Computed values

bare NiSi(010), in the setting Pnma, whose b is the shortest axis, surface Ni atom (bonded to 4 Si, and to 2 C of the adsorbate; 0.1 Å above the adsorbate-free surface's top heavy atom) beside intact adsorbed CoCp2, coverage 0.89 per nm²
functional: RPBE ΔSCF on r2SCAN+rVV10 geometries
remark: its lab check passed, but had no case like this; the thin slab distorts; the surface is metastable, as it has a lower form; partly dissociated, with a bond stretched by over 18%; a bond of the surface opens
core-level Ni 2p3/2 binding-energy shift (relative to the substrate's own line): -0.74 eV

α-cristobalite SiO2(101) with 4.9 single silanols per nm², Ni atom (in CHNiO2; bonded to 2 O and C, and to 2 O of the surface) of the adsorbed product of the step O-Ni(C5H5)* + HCOOH → O-Ni(O2CH)* + CpH (earlier: NiCp2 binds at O-H and loses Cp as CpH), coverage 0.61 per nm²
functional: r2SCAN ΔSCF on r2SCAN+rVV10 geometries
remark: not checked against measurements; the product may have lower forms; less sure, as electrons probably drifted into a level that the hole pulls down; about the mean of a spin-split line; functionals disagree widely; less sure for a transition metal in a compound
core-level Ni 2p3/2 binding-energy shift (relative to Ni bonded to 4 C in gaseous Ni(CO)4): -0.31 eV
final-state (screening) part of the Ni 2p3/2 shift (relative to Ni bonded to 4 C in gaseous Ni(CO)4): -0.08 eV